{"formula": "KBiZrS4", "sg": "Pmma", "xc": "r²SCAN+rVV10", "theoretical least direct gap [eV]": 1.55}
{"formula": "Cr3 O12 Ti1 V2", "sg": "Cm", "xc": "r²SCAN+U", "theoretical least direct gap [eV]": 0.22}
{"formula": "Fe1 O7 Sc1 Zn4", "sg": "P3m1", "xc": "r²SCAN+U", "formation energy [eV per atom]": -2.12}
{"formula": "Ac2 Mn1 O4", "sg": "I4/mmm", "xc": "r²SCAN+rVV10", "formation energy [eV per atom]": -3.12}
{"formula": "Ag1 Bi1 La4 O4", "sg": "Cmmm", "xc": "GGA-PBE", "density [g/cm³]": 6.77, "energy above competing phases [meV/atom]": -40, "cohesive energy [eV/atom]": 6.03}
{"formula": "F4 Ni1 Rb1", "sg": "I4/mcm", "xc": "r²SCAN", "volume [Å³ per atom]": 14.0}
{"formula": "Mo1 Na1 O4 Rb1", "sg": "P21", "xc": "r²SCAN", "density [g/cm³]": 3.43, "cohesive energy [eV/atom]": 4.91}
{"formula": "BaNiSi2O6", "sg": "I4/mmm", "xc": "r²SCAN+U", "formation energy [eV per atom]": -2.79}
{"formula": "Lu1 Ni2 P2 Sc1", "sg": "P-3m1", "xc": "r²SCAN", "bulk modulus [GPa]": 141}
{"formula": "spinel Y2CdTe4", "xc": "r²SCAN+rVV10", "formation energy [eV per atom]": -1.33}
{"formula": "Mo1 O5 P1", "sg": "P4/n", "xc": "r²SCAN", "theoretical least direct gap [eV]": 1.49}
{"formula": "(SCl2)(SCl3)2(SO4)", "sg": "C2", "xc": "PBE+D3", "density [g/cm³]": 2.04}
{"formula": "F6 Lu1 Y1", "sg": "P-6", "xc": "HSE", "theoretical band gap [eV]": 10.50}
{"formula": "Au3 Cs3 P2", "sg": "R-3m", "xc": "HSE", "theoretical least direct gap [eV]": 1.86}
{"formula": "Co1 F6 Li1 Mn1", "sg": "P42nm", "xc": "r²SCAN+U", "formation energy [eV per atom]": -2.73}
{"formula": "Ba3YBi2", "sg": "P4/mmm", "case": "no spin", "xc": "r²SCAN", "volume [Å³ per atom]": 41.3}